Computed values

TaIrSi(001) surface (space group Pnma, orthorhombic), 7.3-Å-thick slab
functional: TASK
average DOS within approximately ±0.2 eV of the Fermi level: 0.528 states/eV per atom

Zr2Zn3 (space group P4/mbm), (100) surface, 6.5 Å film
functional: HSE06
average DOS within approximately ±0.2 eV of the Fermi level: 0.370 states/eV per atom

FeVO4 (space group Imma, orthorhombic), chlorine on the oxygen site (next to 1 V), 1 out of 16
functional: HISS
theoretical widest gap in the density of states around EF: 3.623 eV
theoretical E_LUMO − E_HOMO: 3.623 eV
net magnetic moment of the simulation cell (spin only): 1 Bohr magnetons
max. atomic spin moment ms: 4.226 Bohr magnetons
experiment: undoped FeVO4 (phase I, P-1): band gap = 2.1 eV

Lu2SiO5 (space group P21/c), Cu substituting for Si, 1 in 4
functional: TASK
net magnetic moment of the simulation cell (spin only): 2.987 Bohr magnetons
max. atomic spin moment ms: 1.036 Bohr magnetons

Ba2Pd5B4 (space group C2/m, monoclinic), aluminum on the boron site (9-fold site), 1 out of 12
functional: PBEsol
average DOS within approximately ±0.4 eV of the Fermi level: 0.327 states/eV per atom

W2SeTe3, 2D sheet
functional: r2SCAN+rVV10
remark: doubtful
EA: 3.61 eV

As2Se3 (space group C2/m, monoclinic), palladium on the arsenic site (6-fold site), 1 out of 12
functional: r2SCAN+rVV10
substitutional energy: -0.10 eV

rocksalt ZnO (space group Fm-3m, cubic), hafnium on the zinc site, 1 out of 27
functional: HSE06
theoretical widest gap in the density of states around EF: 2.280 eV
theoretical E_LUMO − E_HOMO: 0.000 eV
experiment: ZnO (phase not stated): band gap = 3.4 eV (intrinsic, undoped)

CsMnVCl6 (space group P312, trigonal), neutral interstitial oxygen, 27-site supercell
functional: PBEsol
average DOS within approximately ±0.4 eV of the Fermi level: 0.539 states/eV per atom
spin polarisation in the vicinity of the Fermi level: 100 %
net magnetic moment of the simulation cell (spin only): 19 Bohr magnetons
max. atomic spin moment ms: 4.312 Bohr magnetons

Ti2PtNi2(100) surface (space group P4/mbm, tetragonal), 13.4-Å-thick slab
functional: PET-OMat-S (machine-learned potential)
surface energy γ: 2.09 J/m²

LaYLu2O6 (space group Pmn21, orthorhombic)
functional: r2SCAN
remark: doubtful
me*: 4.49 mₑ

NbPo2H (space group R3m, rhombohedral)
functional: rVV10
remark: without LO-TO splitting
top zone-centre optical mode: 756 1/cm

Sc2SiS, slab model of the (11-20) surface, ~7 Å thick ({110} of the parent cubic lattice), outermost Sc replaced by Y
functional: HSEsol+SOC
remark: doubtful
average DOS within approximately ±0.2 eV of the Fermi level: 0.302 states/eV per atom

CsSbF4 (space group C2, monoclinic), bromine on the fluorine site (1-fold site), 1 out of 16
functional: WC
remark: doubtful: it includes the strain energy of another functional's geometry
substitutional energy: 2.20 eV

B2 CoFe, rhodium on the cobalt site, 1 out of 16
functional: PBEsol
average DOS within approximately ±0.4 eV of the Fermi level: 0.912 states/eV per atom
spin polarisation in the vicinity of the Fermi level: -64.95 %
net magnetic moment of the simulation cell (spin only): 70.58 Bohr magnetons
max. atomic spin moment ms: 2.724 Bohr magnetons

KHS(100) surface (space group Cmcm, orthorhombic), 7.0-Å-thick slab
functional: mTASK
remark: doubtful: the result may have an error that comes from the set-up or the analysis
theoretical band gap: 4.61 eV